Computed values

With hybrid DFT (HSE06), we obtain for monoclinic strontium silver bismuth selenide (SrAgBiSe₃) in P2₁/m, monoclinic a calculated Eg^dir of 1.552 eV.
With hybrid DFT (HSE06), we obtain for monoclinic magnesium cadmium zinc selenide (Mg₂CdZnSe₄) in Cm, monoclinic a ΔEf of -1.11 eV per atom.
Calculations on monoclinic S₄SeTeZn₆ in Cm, monoclinic with hybrid DFT (HSE06) yield a calculated largest eigenvalue gap in the neighborhood of the Fermi level of 1.939 eV and a calculated gap between the highest occupied and lowest unoccupied levels of 1.939 eV.
With rev-vdW-DF2, we obtain for a (110) film of ZnAl3 (about 8 Å thick ({100} on the underlying cubic axes), with Ga for the outermost Al) a DOS within ~0.2 eV of EF of 0.468 states/eV per atom.
Calculations on monoclinic Pd₃Se₂Te₂ in Cm, monoclinic with SevenNet-0 (machine-learned potential) yield a ΔEf of -0.35 eV per atom.
With r2SCAN+D3(BJ)+SOC, we obtain for tetragonal SrAuZn₂Sn intermetallic in I4mm, tetragonal a DOS within ~0.4 eV of EF of 0.336 states/eV per atom.
With DFT (r2SCAN), we obtain for a neutral native Br interstitial in cubic Br₃ClFr₄ in Pm3̄m, cubic (32-atom supercell, elemental reference states) a formation energy of 1.15 eV.
With DFT-LDA, we obtain for a (110)-oriented surface of tetragonal VPtGa intermetallic in I4mm, tetragonal (slab thickness = 9.8 Å) a work function of 4.76 eV.
Calculations on As incorporated on the Se sublattice (next to 1 Hf and 2 Ti) in a sheet of hafnium titanium vanadium selenide (Hf₂Ti₂VSe₁₀) (As doping level: 5%) with hybrid DFT (HSE06) (remark: doubtful: the cells may differ in a second way, such as a distortion that only some of them made, so their differences needn't come from the stated change) yield a spin polarization near the Fermi level of -2.46 %, a net magnetic moment of the simulation cell (spin only) of 2.493 μ_B and a largest atomic spin magnetic moment of 1.776 μ_B.
Calculations on a (010)-oriented surface of orthorhombic SrAuIn intermetallic in Pnma, orthorhombic (slab thickness = 7.1 Å) with PET-OMat-S (machine-learned potential) yield a specific surface energy of 0.62 J m-2.
With hybrid DFT (HSE06), we obtain for Mo incorporated on the Ti sublattice (site 1 of 3) in tetragonal C₂HfN₂Ti₃ in P4mm, tetragonal (1 in every 12 substituted) a DOS within ~0.4 eV of EF of 0.240 states/eV per atom.
Calculations on a (100)-oriented surface of tetragonal Ti₂NbZn intermetallic in I4/mmm, tetragonal (slab thickness = 5.9 Å) with TM yield a work function of 3.98 eV.
Calculations on a (110)-oriented surface of orthorhombic LaOS in Cmce, orthorhombic (slab thickness = 5.4 Å) with DFT (r2SCAN) yield a specific surface energy of 0.96 J m-2.
Calculations on a (010)-oriented surface of monoclinic silver oxide (Ag₃O₄) in P2₁/c, monoclinic (slab thickness = 4.6 Å) with DFT (r2SCAN) yield a mean nearest-neighbour distance of 2.002 angstrom, a film thickness t from the outermost nuclear positions of 3.037 angstrom and a shortest interatomic distance of 1.991 angstrom.
Calculations on the (11-20) surface of GaPbIO6 in P312 (10.3 Å film) with hybrid DFT (HSE06) yield an ionization potential (IP) of 8.07 eV.
With DFT (PBEsol), we obtain for trigonal hafnium carbide (Hf₆C) in P3̄1m, trigonal a DOS within ~0.4 eV of EF of 0.820 states/eV per atom.